- monoclinic Ca$_{5}$VO$_{6}$ [C2/m]: r²SCAN+U net magnetization 0.00 μ_B/atom
- tetragonal Mg$_{2}$HgIn$_{2}$SnGe$_{2}$P$_{8}$ [P-4]: DFT (r2SCAN) net magnetization 0.00 μ_B/atom
- triclinic BaGeSe$_{2}$ [P1]: r²SCAN+rVV10 net magnetization 0.00 μ_B/atom
- InAs [Pnnm]: r²SCAN+rVV10 net magnetization 0.00 μ_B/atom